{"formula": "MnFe2", "sg": "Fmmm", "case": "+1.5% shear strain between [001] and [100]", "xc": "PW91", "net magnetic moment μ [μB per atom]": 1.78}
{"formula": "cubic CrO₃Tl₃", "sg": "I-43m, #217", "xc": "PBE+U", "net magnetic moment μ [μB per atom]": 0.00}
{"formula": "Sr2SbVO6", "sg": "P4/mmm", "xc": "revPBE", "net magnetic moment μ [μB per atom]": 0.16}
{"formula": "hexagonal BFeNP", "sg": "P-6m2, #187", "xc": "LDA", "remark": "not the ground state", "net magnetic moment μ [μB per atom]": 0.31}